DFT results

HfIr2NiSi4 [Pm], -0.8% biaxial strain in the (010) plane by DFT-PBE → lattice constant a 4.967 Å, lattice constant b 3.790 Å, lattice constant c 6.320 Å, density 10.40 g/cm³, mean distance to the nearest neighbour 2.384 Å, shortest distance from Hf to its first shell of neighbours 2.608 Å
HfWO<sub>5</sub> [No. 26] by DFT-PBE → volume 19.6 Å³/atom
IrCo<sub>3</sub>Si<sub>4</sub> [No. 146], -2% equibiaxial strain in (0001) by DFT-PBE (remark: without LO-TO splitting) → highest zone-center phonon 429 cm-1
platinum disulphide, 2D slab by HSEsol → electron affinity 4.47 eV